Calculated properties

Task: estimate the PBEsol result for 2H-SiC (P63mc).
Answer: electron effective mass m* 0.35 m_0
Experiment gives SiC (α, P63mc) an electron mass of 0.6 m_e (averaged effective mass).